Computed values

Within ωB97M-V/SMD//B3LYP-D4 with no outer waters, aqueous [MnF3(H2O)3] (octahedral, quintet) is found to have a smallest WBI between Mn and a bonded F atom of 0.48, a WBI_max(Mn–F) of 0.49, a minimum Mn–water Wiberg bond order of 0.14 and a greatest Mn–O_w Wiberg index among the water ligands of 0.24.